DFT results

Q: What does DFT (PBEsol) give for the AlPt8 (100) surface (I4/mmm, no. 139) (4.1 Å film)?
A: The calculated VBM–CBM gap is 0.0 eV.

Task: estimate the WC result for a neutral rhodium-on-aluminum antisite in Al3Nb2Rh (P63/mmc, no. 194) (36-atom cell).
Answer: mean density of states in a window of roughly ±0.4 eV centred on E_F 0.660 states/eV per atom

Task: estimate the r2SCAN+rVV10 result for PtSe6Sn2 (P-31m, no. 162).
Answer: lattice parameter a 6.539 angstrom, c-axis lattice parameter 6.122 angstrom, ρ 6.639 g/cm^3, nearest-neighbor distance averaged over all atoms 2.559 angstrom and average interlayer spacing 6.122 angstrom

Q: What does r2SCAN+rVV10 give for a neutral nitrogen self-interstitial in As3In4N (P-4m2, no. 115) (32-atom cell, from the pure elements) (remark: doubtful: it includes the strain energy of another functional's geometry)?
A: The formation enthalpy is 0.6 eV.